compound & space group & measured & theory & heat of formation [eV/atom] \\
\hline
trigonal Ca₂O(OH)₂ & P-3m1 & - & r2SCAN+rVV10 & -2.37 \\
orthorhombic rubidium gadolinium manganese oxide RbGdMnO₃ & Cmcm & - & r2SCAN+U & -2.51 \\
monoclinic Rb-Mg-Cd-Pb compound Rb₄MgCdPb₂ & C2/m & - & DFT (r2SCAN) & -0.25 \\
cubic Mg-Hf-Rh-Pt compound MgHfRhPt & F-43m & - & DFT (r2SCAN) & -0.96 \\
Ti6ZnGe3 & Cmcm & - & DFT (r2SCAN) & -0.57 \\
monoclinic bismuth copper oxide Bi₃CuO₆ & P2/m & - & DFT (r2SCAN) & -1.09 \\
cubic chromium manganese iridium silicide CrMnIrSi & F-43m & - & DFT (r2SCAN) & -0.47 \\
Ni12IrGe3 & P4/mmm & - & DFT (r2SCAN) & -0.15 \\
rhombohedral Mg-Pd-In compound Mg₃Pd₂In₂ & R-3m & - & DFT (r2SCAN) & -0.50 \\
orthorhombic silver oxide Ag₂O & Ibam & Ag2O (Pn-3m): formation enthalpy -30.6 kJ/mol, or -0.106 eV/atom (298 K) & DFT (r2SCAN) & -0.13 \\
monoclinic Mo-Co-Ni compound MoCoNi₄ & C2/m & - & DFT (r2SCAN) & 0.02 \\
V3Cr2Pd & P4/mmm & - & DFT (r2SCAN) & -0.05 \\
hexagonal nickel silicide Ni₅Si & P-62m & - & DFT (r2SCAN) & -0.24 \\
monoclinic potassium zirconium telluride KZr₂Te₄ & C2/m & - & r2SCAN+rVV10 & -1.14 \\
orthorhombic La-Ir-In compound La₃IrIn₂ & Cmmm & - & DFT (r2SCAN) & -0.63 \\
tetragonal Ag₂SnSbSe₄ & I4/mmm & - & r2SCAN+rVV10 & -0.23 \\
TaHI6 & P-1 & - & r2SCAN+rVV10 & -0.37 \\
orthorhombic Ni-Ru-Zn compound Ni₄RuZn₅ & Pmmm & - & DFT (r2SCAN) & -0.18 \\
tetragonal zirconium cobalt boride Zr₃Co₅B₂ & P4/mbm & - & DFT (r2SCAN) & -0.41 \\
orthorhombic sodium iron fluoride Na₅FeF₈ & Cmmm & - & r2SCAN+U & -2.88 \\
C18H16Cl2N2O10 & P-1 & - & r2SCAN+rVV10 & -0.32 \\
triclinic C₁₀H₁₄CdN₈O₂ & P-1 & - & r2SCAN+rVV10 & -0.14 \\
tetragonal Sc-Pd-Au compound ScPdAu & I4mm & - & DFT (r2SCAN) & -0.87 \\
C5H4N4S & Ibam & - & r2SCAN+rVV10 & 0.03 \\
hexagonal Ho-Zn compound HoZn₅ & P6₃/mmc & - & DFT (r2SCAN) & -0.33 \\
orthorhombic Rb₄P₂Se₆·4H₂O & Pnnm & - & DFT (r2SCAN) & -1.01 \\
tetragonal barium yttrium plutonium oxide Ba₂YPuO₆ & I4/m & - & r2SCAN+U & -3.41 \\
orthorhombic lanthanum palladium silicide LaPdSi₂ & Cmcm & - & DFT (r2SCAN) & -0.90 \\
orthorhombic Na₂Mg₃(SO₄)₃(OH)₂·4H₂O & Cmc2₁ & - & DFT (r2SCAN) & -1.71 \\
orthorhombic yttrium nickel boride Y₃NiB₇ & Cmcm & - & DFT (r2SCAN) & -0.55 \\
Sr8As5I & I-4 & - & r2SCAN+rVV10 & -1.47 \\
monoclinic BaCe₂Si₂S₈ & Cc & - & r2SCAN+rVV10 & -1.75 \\